Simulation summary

| crystal | symmetry | system | method | remark | result |
|---|---|---|---|---|---|
| gaseous InMeCl⁺ | - | singlet, cation of: chloro(methyl)indium | ωB97X-D3(BJ) | - | interatomic distance d(In-C) 2.081 angstrom; interatomic distance d(In-Cl) 2.211 angstrom; θ(C–In–Cl) 180 deg |
| YF₃(010) surface | - | reaction Y* + 3 F* + 3 HNMe2(g) → Y vacancy + Y(NMe2)3(g) + 3 HF(g) at a top Y atom (originally bonded to 8 F), cell area 1.66 nm² | rev-vdW-DF2//r²SCAN+rVV10 | r2SCAN+rVV10 missed its lab check on which materials etch | overall ΔE per removed atom 9.84 eV |
| bare Rh(111) surface | - | C atom (bonded to H and 2 C, and to Rh of the surface; one of 5 alike) of intact adsorbed aniline, surface coverage 1.01 nm⁻² | PBEsol ΔSCF on r²SCAN+rVV10 geometries | not checked against measurements | C 1s binding energy shift vs. gaseous aniline (reference C bonded to H and 2 C, bond lengths to non-H atoms 1.39 and 1.39 Å) after adding the work function of the surface without the adsorbate -0.07 eV |
| an antiparallel bilayer of PtS2 sliding from AbC AcB to AbC BaC stacking | - | under a vertical pressure of 1 GPa, sites lettered from the bottom, anions in capitals | rev-vdW-DF2 | the same calculation in r2SCAN+rVV10 missed its lab check; sensitive to the choice of valence shells | shear domain wall thickness in the FK model 2.54 nm |
| otherwise H-covered Si(110) | - | band of the antisymmetric Si-H stretch of SiH3 bonded to Ge (one mode per cell) at the reacting site after the step SiH4(g) → SiH3* + H* (at two bonded surface atoms (bare Ge and bare Ge)), 1.3 nm² cell | DFT-PBEsol | not checked against measurements; the product may have lower forms; rough, from few k-points | in-plane IR intensity per cell (x + y) 160 km/mol |
| the gas-phase reaction YPh3 → YPh2 + Ph | - | - | ωB97M(2)//PBE0-D3(BJ) | not checked against measurements | ΔH_diss(298 K) of the bond 335.9 kJ/mol |
| Ir | Fm-3m | P on Ir's site at the coherent twin boundary on (111) | DFT (r2SCAN) | - | Bader charge of P at the site nearest the fault plane 0.16 e; distance between phosphorus and its closest atom, for P on the site nearest the fault plane 2.381 angstrom; Bader charge of P far from the fault 0.17 e; nearest-neighbor distance of P far from the fault 2.432 angstrom; ΔV_rel at a site remote from the fault plane 0.0 Å³ |
| aqueous cleavage of the In-O bond of In(OH)2(H2O)-OGa(OH)2(H2O) (a cluster model of an oxide of In, Ga, Zn or Sn, such as IGZO or ITO) by H2O2 (keeping its O-O bond) | - | plus 3 explicit H2O, etchant conc. 1 M, route beginning with attachment of the incoming group to the metal | r²SCAN-D4/SMD//B3LYP-D4 | this method missed its lab check; the metal has fewer neighbors than in many solids, so may react far more easily than its film; the metal may hold too few waters; ωB97M-V's barriers on metals are below measured ones; forms with a further bridge, which can be much lower, were left out | overall free-energy barrier ΔG‡ (25 °C, largest climb from the reactants or any earlier minimum) 42.5 kJ/mol; log10 of the pseudo-first-order Eyring rate constant per bond in s⁻¹ at 25 °C and 1 mol/L etchant 5.3 |